DFT-PBEsol predicts that a film with its surfaces parallel to the (110) planes of FeRh (about 8 Å thick, with titanium in place of the outermost iron) has a nearest-neighbor distance averaged over all atoms of 2.572 Å, a thickness excluding van der Waals radii of 6.620 Å and a distance from a substituent to the closest unsubstituted atom of the slab of 2.582 Å.
DFT-PBE predicts that PbSiC2 (11-20) [P3m1, No. 156] (8.5 Å thick film) has a nearest-neighbor distance averaged over all atoms of 2.002 Å, a slab thickness d between the centres of the outermost atoms of 8.065 Å and a smallest interatomic separation of 1.774 Å.
DFT-PBEsol gives NiSi (100) [Pmmn, No. 59] (7.4 Å thick film) a nearest-neighbor distance averaged over all atoms of 2.297 Å, a slab thickness d between the centres of the outermost atoms of 5.852 Å and a smallest interatomic separation of 2.254 Å.
DFT (r2SCAN) gives the (110) surface of cubic SrF2 [Fm-3m] (8.2 Å film) a nearest-neighbor distance averaged over all atoms of 2.439 Å, a slab thickness d between the centres of the outermost atoms of 6.129 Å and a smallest interatomic separation of 2.409 Å.
DFT-PBE predicts that TaNbAsP (010) [Imm2, No. 44] (3.4 Å thick film) has a nearest-neighbor distance averaged over all atoms of 2.458 Å, a slab thickness d between the centres of the outermost atoms of 4.778 Å and a smallest interatomic separation of 2.416 Å.
DFT-PBEsol gives a film with its surfaces parallel to the (110) planes of TaC (about 9 Å thick, with niobium in place of the outermost tantalum) a nearest-neighbor distance averaged over all atoms of 2.155 Å, a thickness excluding van der Waals radii of 7.863 Å and a distance from a substituent to the closest unsubstituted atom of the slab of 2.088 Å.
DFT-PBE gives Al3P2As (11-20) [P3m1, No. 156] (9.9 Å thick film) a nearest-neighbor distance averaged over all atoms of 2.376 Å, a slab thickness d between the centres of the outermost atoms of 8.578 Å and a smallest interatomic separation of 2.330 Å.
DFT-PBE predicts that the (100) surface of MnP-type PdSi [Pnma] (5.6 Å film) has a nearest-neighbor distance averaged over all atoms of 2.423 Å, a slab thickness d between the centres of the outermost atoms of 4.508 Å and a smallest interatomic separation of 2.420 Å.